Within r2SCAN meta-GGA, Y8PtSe3S4 in R-3m, rhombohedral is found to have a bare conduction-electron plasma energy Ep of 2.67 eV, a lowest principal unscreened plasma frequency of 2.27 eV, a lowest plasmon energy of 16.86 eV, a −Re(ε)/Im(ε) at a wavelength of 633 nm of 0.32, a solar absorptivity of the opaque material of 49 % and a luminous transmittance of a 10 nm thick film of 54 %.

Within r2SCAN meta-GGA, half-Heusler DyPtSb (remark: 4f levels left out) is found to have a computed Eg^dir of 0.44 eV, a computed band gap with SOC of 0.20 eV and a computed direct band gap with SOC of 0.20 eV.